First-principles data

formula & symmetry & system & functional & computed electronic band gap [eV] \\
\hline
KBaP & F-43m, No. 216 & ε$_{biax}$ = -2.4% in the (110) plane & QSGW & 2.31 \\
SrAgAs & Immm & - & rSCAN & 0.00 \\